Simulation summary

r2SCAN+U shifted to the HSE06 gap gives TlFePaO5 (space group P-1) a refractive index (589 nm, nearly ⊥ ab plane) of 2.05, a n(589 nm) at 34° from the b axis of 2.58 and a refractive index n at 53° from [100] (λ = 589 nm) of 2.92.